Computed values

r2SCAN with spin–orbit coupling predicts that Ag₇Ca₂ (space group Cmcm) (relaxed using the r2SCAN functional, b the shortest axis and c the longest) has a ballistic conductance per unit area across the (001) plane of 0.462 ×10¹⁵ S/m², a ballistic conductance per unit area across the (100) plane of 0.440 ×10¹⁵ S/m², a ballistic conductance per unit area across the (010) plane of 0.420 ×10¹⁵ S/m², a ballistic conductance per unit area across the (110) plane of 0.425 ×10¹⁵ S/m², a ballistic conductance per unit area across the (101) plane of 0.454 ×10¹⁵ S/m² and a ballistic conductance per unit area across the (011) plane of 0.433 ×10¹⁵ S/m². ωB97M-V//ωB97X-D3(BJ) predicts that the gas-phase ion-pair dissociation e⁻ + GeCl₂(PH₃) → GeCl(PH₃)⁺ + Cl⁻ + e⁻ (remark: not checked against measurements) has a 0 K thermochemical threshold energy of 6.91 eV. r2SCAN gives a Zn atom (with a share of the trapped electrons; neighbours O at 1.94 and 2.13 Å; H at 1.86 Å; nearest metal Ga at 2.46 Å; 1.75 Å from the defect) at an O vacancy holding one H (charge -1; as H on metal; the missing O was bonded to 1 In, 2 Ga and 1 Zn; nearest metals Zn at 1.8 Å, Ga at 2.2 Å, Ga at 2.4 Å, In at 2.5 Å and Ga at 2.9 Å) in amorphous InGaZnO4 (remark: not checked against measurements; a learned potential made the glass; it may ionize in a larger cell; metals trap two of the electrons, and in HSE06 such forms are almost never as stable as charge +1; includes a lasting rearrangement of the glass; without the cell's charged background, about 0.2 eV higher per unit of positive charge; with the core hole its sign may differ) an initial-state contribution to the Zn 1s binding energy shift from the average over Zn atoms in the defect-free film of 1.29 eV and a ΔE_B(Zn 1s, initial state) with respect to the same site in the defect-free cell of 1.32 eV. B2GP-PLYP-D3(BJ)//ωB97X-D3(BJ) predicts that the ionizing electron–BH₃(AsH₃) collision producing BH₃ + AsH₃⁺ + 2e in the gas phase (remark: not checked against measurements) has a 0 K thermochemical threshold energy of 10.25 eV.